[r²SCAN+rVV10] polar Pca2_1 Hf₀.₅Zr₀.₅O₂(111) slab between the (0001) faces of two ruthenium electrodes shorted together, 6 cation planes thick, ordered alloy, hcp Ru strained to fit the film, abrupt single-domain model, polarization counted from cubic fluorite, with W in place of all the outermost cations and 1 O added for each outermost cation at its top interface, polarized toward the top interface, at the interface that the polarization points away from (remark: not checked against measurements; the film became distorted at an interface): interfacial Hf–Ru contact density (Hf in the film, Ru in the electrode) = 15.5 per nm², shortest Hf(film)–Ru(electrode) distance = 2.99 Å, mean interfacial bond length between film Hf and electrode Ru = 3.42 Å